Calculations on SrScAl₂ (Amm2, orthorhombic) with PBEsol (remark: without LO-TO splitting) yield a highest-frequency Γ mode without LO–TO splitting of 334 cm^-1. Calculations on BaPtAl2 (R3m) with PET-OMat-S (machine-learned potential) (remark: without LO-TO splitting) yield a highest-frequency Γ mode without LO–TO splitting of 347 cm^-1. Calculations on Sc2S3 (C2/m) with r²SCAN (remark: without LO-TO splitting) yield a highest-frequency Γ mode without LO–TO splitting of 374 cm^-1. With PET-MAD-S 1.6 (machine-learned potential), we obtain for Rb₂NaBeF₆ (Fm3̄m, cubic) (remark: without LO-TO splitting) a highest-frequency Γ mode without LO–TO splitting of 426 cm^-1.